[rev-vdW-DF2] reaction Co(Me-amd)2(g) + 2 SiH2I2(g) → CoSi2(s) + 2 C2H2(g) + 4 HCN(g) + 7 H2(g) + 2 I2(g), Me-amd: N,N'-dimethylacetamidinate (remark: this method missed its lab check, putting depositions too far uphill): electronic reaction energy ΔEr = 12.12 eV, thermodynamic driving force as ΔG of reaction at 200 °C, each gas at 1 bar = 3.01 eV, thermodynamic driving force as ΔG of reaction at 300 °C, each gas at 1 bar = 1.45 eV, thermodynamic driving force as ΔG of reaction at 400 °C, each gas at 1 bar = -0.12 eV
[rev-vdW-DF2] single W adatom, θ-TaN(0001) with full NH coverage in place of the next N (remark: the same calculation in r2SCAN+rVV10 missed its lab check on barriers; the search for paths was incomplete; a lower route may have been missed; the adatom is metastable, as it's lower once it enters or rearranges the surface; it may sink or react before it hops; a saddle lies slightly off the traced path; it has partly or wholly broken a bond of the surface; an idealized termination): surface migration energy by the hopping mechanism, easiest direction = 2.098 eV
[rev-vdW-DF2//r2SCAN+rVV10] LaCl3(10-10) facet, reaction La* + 3 Cl* + NH3(g) → La vacancy + LaCl2(NH2)(g) + HCl(g) at a top La atom (originally bonded to 8 Cl), surface unit cell of 1.96 nm² (remark: r2SCAN+rVV10 missed its lab check on which materials etch): overall reaction energy per removed atom = 5.80 eV
[PBEsol on HSE06 geometries] tetragonal hafnium silicate in No. 141, yttrium dopant on a hafnium site next to a fluorine dopant on an oxygen site, charge -1, spin 1/2, about Cs symmetry, nucleus: Y with 7 O at 2.20 to 2.37 Å and 1 F at 2.34 Å, part of the defect, 4.19 Å from the atom with the most spin (remark: this charge is never the stable one; the isotropic part lacks core polarization): A_iso(⁸⁹Y) = -0.12 MHz, ⁸⁹Y dipolar hyperfine coupling constant T (A∥ = A_iso + 2T) = -0.02 MHz
[r2SCAN+rVV10//rev-vdW-DF2] CO-precovered Mo(321) (7.2 CO per nm²) with adsorbed MoF6, 1.11 nm² surface supercell (remark: a rough estimate, and no saddle; the path's top lies elsewhere): adlayer penetration energy, referenced to the gas-phase molecule = 0.14 eV
[r2SCAN ΔSCF on r2SCAN+rVV10 geometries] ZrO2(-111) (monoclinic, clean surface), Ta atom (bonded to 5 N, and to O of the surface) of intact adsorbed Ta(NMe2)5, surface concentration Γ = 0.75 nm⁻² (remark: not checked against measurements; partly dissociated, with a bond stretched by over 18%; less sure for a transition metal in a compound): core-level Ta 4f7/2 binding-energy shift relative to Ta bonded to 5 N in gaseous Ta(NMe2)5 = 0.84 eV, initial-state part of the Ta 4f7/2 shift (relative to Ta bonded to 5 N in gaseous Ta(NMe2)5) = 1.83 eV, final-state (screening) part of the Ta 4f7/2 shift (relative to Ta bonded to 5 N in gaseous Ta(NMe2)5) = -0.99 eV
[r2SCAN + harmonic transition-state theory] near-interface Ge dangling bond with two Si and one Ge back-bonds at SiO2 on strain-relaxed Si0.5Ge0.5(001), 1.4 Å into the Si0.5Ge0.5 from interface 1, total charge 0, reaction: Ge-F + H2O → Ge-OH + HF (remark: one path at one site in one model; only H's modes are counted, with one too many at the saddle; no tunnelling; not checked against measurements): forward-rate isotope ratio, H over D, at T = 125 °C = 1.0, forward-rate isotope ratio, H over D, at T = 400 °C = 1.0, hydrogen-to-deuterium isotope effect on the backward reaction rate at 125 °C = 0.7, hydrogen-to-deuterium isotope effect on the backward reaction rate at 400 °C = 0.8
[PBEsol ΔSCF on HSE06 geometries] amorphous InGaZn4O7 with an amorphous HfO2 overlayer, O atom (bonded to 1 Zn at 1.95 Å and 2 Hf at 2.05 to 2.16 Å; 4.1 Å from the defect's centre; at the interface) at an O vacancy with added 2 H (charge +4; 1.2 Å into the amorphous InGaZn4O7 from the interface) in a stack (remark: atoms' shifts narrowly missed their lab check; one small model of the interface; includes a wider rearrangement of the stack; the passivant doesn't stay bonded at the defect): core-level O 1s binding-energy shift (relative to the mean line inside the atom's own layer without the defect) = -0.22 eV, initial-state part of the O 1s shift (relative to the mean line inside the atom's own layer without the defect) = -0.36 eV, final-state (screening) part of the O 1s shift (relative to the mean line inside the atom's own layer without the defect) = 0.14 eV
[rev-vdW-DF2//r2SCAN+rVV10] amorphous SiO2 with 1.4 free OH per nm², reaction Si(CH3COO)* + CH3COOH(g) → Si(CH3COO)2* + H* (on O) at a top Si atom (originally bonded to 4 O), 1.45 nm² cell (remark: not checked against measurements; a state may be metastable; another Si also takes a fifth neighbour, which the equation doesn't show; one patch of a glass that a learned potential made; the site is in a strained three-membered ring; the surface is metastable, as it has a lower form): energy of reaction for ligand uptake = -0.59 eV
[r2SCAN-D4//ωB97X-D3(BJ)] gas-phase ion-pair formation e⁻ + SeCl(NHtBu) → Se(NHtBu)⁺ + Cl⁻ + e⁻ (remark: not checked against measurements): 0 K thermochemical threshold energy = 6.76 eV
[r2SCAN meta-GGA] m-hafnium oxide, yttrium dopant on a hafnium site next to a sulfur dopant on an oxygen site, charge +1, on the O site with 3 Hf at 2.04 to 2.14 Å, atom: S with 1 O at 1.71 Å, 3 Hf at 2.51 to 2.67 Å and 1 Y at 2.71 Å, part of the defect: ground-state q_Bader(S) = -0.14 e
[DFT-LDA] bilayer of H-MoSTe (S-Mo-Te from the bottom) on H-MoSTe (Te-Mo-S from the bottom) sliding from AbA BcB to AbA CaC stacking, site order: bottom to top, uppercase = anion (remark: not checked against measurements): lattice parameter fixed to that of the isolated monolayer = 3.292 Å, monolayer 2D elastic constant C11 = 120.5 N/m, monolayer 2D elastic constant C12 = 24.9 N/m
[r2SCAN meta-GGA] orthorhombic Ru2Si in No. 62, free-standing (010) nanofilm (thickness 0.2 nm), 1 monolayer (remark: magnetic here, unlike the bulk, perhaps spuriously): g(EF), electronic density of states per atom at the Fermi level = 0.653 states/(eV atom)
[HSE06 hybrid DFT] α-alumina in No. 167, nickel dopant on an aluminum site, charge -1, spin 1, about C3 symmetry, nucleus: Al with 6 O at 1.86 to 1.98 Å, 3.49 Å from the atom with the most spin, mean of 3 alike (remark: the isotropic part lacks core polarization): ²⁷Al isotropic hyperfine coupling constant = 0.23 MHz, b(²⁷Al) = (A∥ − A_iso)/2 = 0.47 MHz
[r2SCAN+rVV10] zinc-blende-type AlN alloyed with Mg and Mo at cation fractions of 37.5% and 12.5%, respectively, fully relaxed Al24Mg18Mo6N48 supercell, one special quasi-random structure: V per cation = 23.35 Å3
[rev-vdW-DF2] reaction W(C6H6)* + O* → W(cyclo[CCHCHCHCHCH])* + OH* on W(110) (remark: the barrier may be far too high, as the path may not begin at the reactant's lowest pose): stretched C-H bond length in the TS geometry (bond breaking) = 1.64 Å, forming H-O bond distance at the TS = 1.17 Å, imaginary frequency of the transition state (magnitude, rigid slab) = 1122 cm⁻¹, Bader charge on the adsorbate in the transition state (net) = -1.08 e, ZPVE correction to the forward barrier height = -0.07 eV
[r2SCAN meta-GGA] a-InZnO (In:Zn = 1:1), O atom (bonded to 3 In and 1 Zn; 3.11 Å from the defect) at an O vacancy with one H 2.2 Å away (charge -1; as H on metal; the missing O was bonded to 2 In and 1 Zn; the metals nearest to the vacant site are Zn at 1.7 Å, In at 1.7 Å, In at 1.9 Å, Zn at 3.1 Å and Zn at 3.5 Å) (remark: such values missed their lab check; a learned potential made the glass; it may ionize in a larger cell; metals trap two of the electrons, and in HSE06 such forms are almost never as stable as charge +1): oxygen-17 quadrupolar coupling C_Q = -2.00 MHz, quadrupole asymmetry parameter η = 0.69
[r2SCAN meta-GGA] cubic tantalum carbide in No. 225, hafnium dopant on a tantalum site, chemical-potential range limited by precipitation of the pure elements or by vacancies forming spontaneously, without other compounds as competing phases (remark: not checked against measurements): heat of solution of bulk hafnium at the Ta-rich limit = -1.86 eV, heat of solution of bulk hafnium at the C-rich limit = -2.49 eV
[harmonic transition-state theory on rev-vdW-DF2] reaction AlH3(N(CH3)3)* → AlH2(N(CH3)3)* + H* on Al-terminated Al3Ti(110) precovered with 7.1 CH3 per nm², 1.4 nm² surface supercell (remark: this method missed its lab check on clean surfaces' barriers; an adsorbed state may be short-lived; the layer has a lower arrangement that the search missed; the layer rearranges into a higher form than its reference, and a lower one may exist; the search may have missed a lower arrangement of the layer; the layer is metastable; may be too fast, as any rise to the separated fragments isn't counted): log10 kf(200 °C) in s⁻¹ = 10.0, log10 kf(300 °C) in s⁻¹ = 10.5, log10 kf(400 °C) in s⁻¹ = 10.9
[r2SCAN meta-GGA] (100) face of TiN with no adsorbed species, one impact of a neutral 5 eV Cl atom, normal incidence, impact line 1.08 Å from a top N atom and 1.12 Å from a Ti atom 0.2 Å below the top, slab at 0 K, at peak force on the projectile (remark: not checked against measurements; one trajectory, not a mean): relative potential energy (reference: substrate at rest, projectile far from the surface) = 2.62 eV
[r2SCAN meta-GGA] amorphous InGaZnO_x (In/Ga/Zn molar ratio 5/1/3), 10 non-hydroxyl O atoms (those within 4 Å of the defect) at interstitial H (charge -1; as a hydroxyl; nearest metals Zn at 2.6 Å, In at 2.6 Å, Ga at 2.6 Å, Zn at 2.6 Å and Ga at 2.7 Å) (remark: not checked against measurements; a learned potential made the glass; it may ionize in a larger cell; metals trap two of the electrons, and in HSE06 such forms are almost never as stable as charge +1; includes a lasting rearrangement of the glass; without the cell's charged background, about 0.2 eV higher per unit of positive charge): site-averaged initial-state O 1s CLBE shift relative to the same sites without the defect = -0.14 eV
[LDA on r2SCAN+rVV10 geometries] a free-standing (101) film of 6 cation layers cut from tetragonal (P42/nmc) ZrO2, indexed on a 3.6 × 3.6 × 5.2 Å cell, bare, doped with 1 Ce for Zr per 45 Å² cell, dopants in the second cation layer (remark: the same calculation in r2SCAN+rVV10 missed its lab check): Ce segregation energy relative to the film center, negative when favorable = -0.027 eV per Ce
[rev-vdW-DF2//r2SCAN+rVV10] (01-12) GaF3 at the fivefold site, ligand transfer F* + AlCl3 → Cl* + AlFCl2, which hands Cl to a top Ga atom (originally bonded to 5 F), surface unit cell of 2.01 nm² (remark: not checked against measurements): adsorption energy of the reactant in the initial state, negative when bound = -2.04 eV
[r2SCAN meta-GGA] CuAu-I ordered InGaAs2 in No. 115, tin dopant on an indium site next to a carbon dopant on an arsenic site, In and Ga in alternate (001) planes (the real alloy is mostly random), charge 0, Cs symmetry, local vibrational mode: the highest of 3: harmonic isotopic shift Δν relative to ¹²C on ¹³C labeling of the defect's C atom = -19.5 cm⁻¹